{"formula": "CuAu-ordered GaAs0.5Sb0.5", "sg": "P-4m2", "case": "biaxially strained by +2.4% in the (001) plane, cell otherwise fixed", "xc": "GGA-PBEsol", "calculated E_g [eV]": 0.00, "measured": "unstrained GaAs0.5Sb0.5 (alloy, F-43m): band gap = 0.81 eV"}
{"formula": "Pb2ZrHfO6", "sg": "Pmm2", "case": "-1.6% uniaxial strain along [001]", "xc": "GGA-PBE", "calculated E_g [eV]": 2.25}
{"formula": "In3Ga4AlAs8", "sg": "Pm", "case": "+2% biaxial strain in the (001) plane", "xc": "PBE0", "calculated E_g [eV]": 1.11}
{"formula": "monoclinic MoSeTe", "sg": "Pm", "case": "+1.5% [001] uniaxial strain, lateral dimensions fixed", "xc": "rev-vdW-DF2", "calculated E_g [eV]": 0.79}
{"formula": "K2HCl", "sg": "P4/mbm", "case": "on the lattice of Tl2HCl", "xc": "HSE06@PBE", "calculated E_g [eV]": 4.33}
{"formula": "trigonal TaSiC2", "sg": "P3m1", "case": "-0.5% biaxial strain parallel to (0001)", "xc": "GGA-PBEsol", "calculated E_g [eV]": 0.00}
{"formula": "rhombohedral SnTiZn2O6", "sg": "R3", "case": "under uniaxial strain of +1.5% in the [0001] direction", "xc": "GLLB-SC", "calculated E_g [eV]": 4.77}
{"formula": "monoclinic ordered Sn0.5Ge1.5SiN4", "sg": "Pm", "case": "under uniaxial strain of -0.8% in the [010] direction", "xc": "GGA-PBEsol", "calculated E_g [eV]": 2.14}